Computed values

formula, case, theory, highest harmonic vibrational frequency [cm^-1]
Zr(C₆H₅O)(OH)(H₂O)₆²⁺ (aq), "dodecahedral, singlet, ligand bound by 1 phenolic O; ligand, in any protonation state: phenolate", B3LYP-D4/C-PCM with no outer waters, 3822
[Ge(C₂H₃O₂)₂(OH)₄]2- in aqueous media, "octahedral, singlet, ligand bound by 2 carboxyl O; ligand, in any protonation state: acetate", B3LYP-D4/C-PCM with no outer waters, 3813
[WO₂(C₂H₃O₂)₂(OH)(H₂O)]− in water, "distorted octahedral, singlet, ligand bound by 2 carboxyl O; ligand, in any protonation state: acetate", B3LYP-D4/C-PCM with no outer waters, 3820
[ScCl₂(OH)(H₂O)₃]⁰(aq), "distorted octahedral, singlet", B3LYP-D4/C-PCM with no outer waters, 3836
aqueous [Hf(C3H6NO3)(OH)3(H2O)], "distorted octahedral, singlet, ligand bound by 1 alcohol O and 1 carboxyl O, protonated at amine N; ligand, in any protonation state: L-serinate", B3LYP-D4/C-PCM with no outer waters, 3857
[Sn(SO₄)₂]2- in aqueous media, "distorted pyramidal, with the ion at the apex, singlet, ligand bound by 4 sulfuryl O; ligand, in any protonation state: sulfate", B3LYP-D4/C-PCM with no outer waters, 1168
[Cd(C₃H₃O₄)(H₂O)₅]⁺(aq), "octahedral, singlet, ligand bound by 1 carboxyl O, protonated at carboxyl O; ligand, in any protonation state: malonate", B3LYP-D4/C-PCM with no outer waters, 3827
aqueous [Pb(C6H4O2)2]²⁻, "distorted seesaw, singlet, ligand bound by 4 phenolic O; ligand, in any protonation state: catecholate", B3LYP-D4/C-PCM with no outer waters, 3178